{"compound": "CdSn2S3", "space_group": "Imm2", "method": "r2SCAN+rVV10", "remark": "without LO-TO splitting", "highest-frequency Γ mode without LO–TO splitting [cm-1]": 271}
{"compound": "Ti4MnSe8", "space_group": "F-43m", "method": "PET-OMat-S (machine-learned potential)", "remark": "without LO-TO splitting", "highest-frequency Γ mode without LO–TO splitting [cm-1]": 279}
{"compound": "Au5Ag4Zn4", "space_group": "I4/m", "method": "PET-OMat-S (machine-learned potential)", "remark": "without LO-TO splitting", "highest-frequency Γ mode without LO–TO splitting [cm-1]": 161}
{"compound": "Ag2HgGeSe4", "space_group": "I-42m", "method": "PBEsol", "remark": "without LO-TO splitting", "highest-frequency Γ mode without LO–TO splitting [cm-1]": 259}